First-principles data

PBE0-D3(BJ) gives the gas-phase reaction ReO3(OH) → ReO3 + OH a Re-O distance to the leaving ligand in the reactant of 1.857 Å, a total Wiberg-Mayer bond order to the leaving ligand of 0.82, a relaxed force constant of the bond that breaks of 467 N/m, a Bader charge on the leaving ligand in the reactant of -0.49 e and an electronic dissociation energy to unrelaxed fragments of 463 kJ/mol.